Simulation summary

Within r²SCAN, P6Ta5Ti5 in Amm2 is found to have a CIELAB lightness L* of 79, a colour parameter a* of 1, a b* of 3 and a chroma in the CIE L*a*b* colour space of 3.

KSSbSe in C2 was studied in r2SCAN+SOC, where its spin-splitting energy ΔE (VB) equals 4 meV, its α (VB spin splitting) equals 0.09 eV Å and its conduction-band spin splitting equals 10 meV.